{"formula": "antipolar Pbca Hf0.5Zr0.5O2 co-doped with 3.12% La and 3.12% Ga on the cation sublattice and charge-compensated by 1.56% vacancies on the O sublattice", "case": "stress-free, one quasi-random Hf15Zr15LaGaO63 cell", "xc": "DFT-LDA", "remark": "not checked against measurements", "shortest edge of the pseudocubic cell [Å]": 4.970, "middle edge of the pseudocubic cell [Å]": 5.029, "longest edge of the pseudocubic cell [Å]": 5.192}
{"formula": "bare GaAs(110) surface", "case": "C atom (bonded to H and 2 C) of intact adsorbed acetylacetone (enol), coverage 0.74 per nm²", "xc": "r2SCAN on r2SCAN+rVV10 geometries", "remark": "less sure, as electrons probably drifted into a level that the hole pulls down", "Bader charge of C (with the core hole, counting its charge) [e]": -1.25, "adsorbate's gain of Bader electrons with the core hole (which overstates the charge transfer)": 0.28}
{"formula": "tetragonal SrTiO3", "sg": "I4/mcm, No. 140", "case": "point defect Y_Ti, charge -1, atom: Sr with 12 O at 2.60 to 2.99 Å, 3.4 Å from the defect", "xc": "PBEsol ΔSCF on r2SCAN geometries", "remark": "such values missed their lab check, which had only other elements", "core-level Sr 3d binding-energy shift (relative to the perfect crystal) [eV]": 0.12}
{"formula": "hydrolytic scission, facilitated by aqueous H3PO4, of the silicon–nitrogen bond in SiH(NH2)2-NHSiH3 (a cluster representing hydrogen-rich nitride or polysilazane)", "case": "3 further explicit waters, etchant at 1 mol/L, associative path", "xc": "ωB97M-V/C-PCM//B3LYP-D4", "remark": "this method missed its lab check; no saddle was found, so a constrained structure stands in for it", "Gibbs energy of the eighth transition state relative to the separated reactants (Si-N breaks, 25 °C) [kJ/mol]": -19.7}
{"formula": "bare Ag(111)", "case": "ordered monolayer of the phosphonic acid C4H11O3P (R-PO(OH)2 → RPO3H* + ½ H2, R = butyl), 3.97 molecules per nm², 2 per cell", "xc": "rev-vdW-DF2", "remark": "this kind of calculation missed its lab check", "monolayer thickness (from the uncoated surface's top atom to the molecules', not counting H) [Å]": 7.0}
{"formula": "orthorhombic Pd2Ga", "sg": "Pnma, No. 62", "case": "r2SCAN structure, axes b < a < c", "xc": "r2SCAN+SOC", "ballistic conductance per area (across the (111) plane) [×10¹⁵ S/m²]": 0.590}
{"formula": "tetragonal Re2Al", "sg": "I4/mmm, No. 139", "case": "0.2 at.% excess Al", "xc": "PBEsol + dilute-defect thermodynamics", "remark": "the same calculation in r2SCAN missed its lab check on diffusion in compounds; the path's top is no true saddle, so the barrier is a little low", "effective activation energy at 300 °C of diffusion by the Re vacancy, formation plus migration (in the basal plane) [eV]": 4.31}
{"formula": "CH2CHCH2/Co(0001)", "xc": "rev-vdW-DF2", "net Bader charge on the adsorbate [e]": -0.52, "work function change on adsorption (one adsorbate per 0.85 nm²) [eV]": -0.85, "highest harmonic wavenumber of the adsorbate [cm-1]": 3055}
{"formula": "tetragonal (P42/nmc) Hf0.5Zr0.5O2 with Ce on 6.25% of the cation sites", "case": "clamped to the polar phase's (001) plane at -1% biaxial strain, in its own lowest orientation, one quasi-random Hf15Zr15Ce2O64 cell", "xc": "DFT-LDA", "remark": "the same calculation in r2SCAN+rVV10 missed its lab check", "mean static permittivity (at fixed strain)": 42.9, "static permittivity normal to the film (at fixed strain, with its fourfold axis in the film's plane)": 54.1, "lowest principal static permittivity (at fixed strain)": 20.7, "middle principal static permittivity (at fixed strain)": 53.0, "highest principal static permittivity (at fixed strain)": 54.9}
{"formula": "α-quartz SiO2", "case": "point defect O_i, charge -1, spin 1/2, about C1 symmetry, nucleus: Si with 5 O at 1.65 to 1.82 Å, 1.82 Å from the atom with the most spin", "xc": "DD-PBE0 on HSE06 geometries", "net spin on the atom (in its Voronoi cell) [electrons]": -0.017}
{"formula": "polar orthorhombic (Pca21) Hf0.5Zr0.5O2 with uncompensated vacancies on 3.12% of the O sites", "case": "(111) film at 0% biaxial strain, one quasi-random Hf16Zr16O62 cell, single domain, axis 1 the long one and 3 along the polarization as counted from fluorite", "xc": "r2SCAN meta-GGA", "remark": "not checked against measurements", "elastic constant C11 [GPa]": 369, "elastic constant C22 [GPa]": 386, "elastic constant C33 [GPa]": 360, "elastic constant C23 [GPa]": 122, "elastic constant C13 [GPa]": 107, "elastic constant C12 [GPa]": 145}
{"formula": "zircon-type HfSiO4", "case": "point defect V_Hf, charge -1, spin 1/2, about C1 symmetry, nucleus: O with 1 Si at 1.69 Å and 1 Hf at 2.36 Å, with the most spin", "xc": "DD-PBE0 on HSE06 geometries", "remark": "this charge is never the stable one", "isotropic ¹⁷O hyperfine coupling a [MHz]": -42.2, "axial ¹⁷O hyperfine coupling b (A∥ = a + 2b) [MHz]": -132, "quadrupole coupling eQVzz/h of ¹⁷O [MHz]": -14.9, "net spin on the atom (in its Voronoi cell) [electrons]": 0.892}
{"formula": "amorphous multicomponent oxide with In, Ga and Zn cations in a mole ratio of 3:1:2", "case": "Zn atom (bonded to 4 O; 3.59 Å from the defect) at an O vacancy holding one H (charge -1; as H on metal; the missing O was bonded to 3 In; nearest metals In at 1.5 Å, In at 2.2 Å, Ga at 2.5 Å, In at 2.7 Å and In at 3.5 Å)", "xc": "r2SCAN meta-GGA", "remark": "such values missed their lab check; a learned potential made the glass; it may ionize in a larger cell; metals trap two of the electrons, and in HSE06 such forms are almost never as stable as charge +1; includes a lasting rearrangement of the glass", "quadrupole coupling C_Q of ⁶⁷Zn [MHz]": 15.0, "field-gradient asymmetry η": 0.62}
{"formula": "CH3CH(CH3)NH2 on the Si-terminated (111) surface of CoSi2", "xc": "detailed balance with unit sticking on rev-vdW-DF2", "remark": "this method missed its lab check on binding energies", "log10 of the desorption rate constant in s⁻¹ (200 °C)": 4.7, "log10 of the desorption rate constant in s⁻¹ (300 °C)": 6.7, "log10 of the desorption rate constant in s⁻¹ (400 °C)": 8.2}
{"formula": "Al7BN8", "sg": "Cm", "case": "Ta on Al's site, an ordered alloy, on the 4b site with 4 N neighbours at a mean 1.90 Å", "xc": "HSE06 hybrid DFT", "remark": "a further charge may be stable", "highest stable charge [e]": 2}
{"formula": "polar orthorhombic (Pca21) ZrO2 with Cd on 3.12% of the cation sites and compensating vacancies on 1.56% of the O sites", "case": "stress-free, one quasi-random Zr31CdO63 cell", "xc": "r2SCAN+rVV10", "volume per cation site [Å³]": 34.02, "mean polar displacement of the anions from their fluorite sites [Å]": 0.280}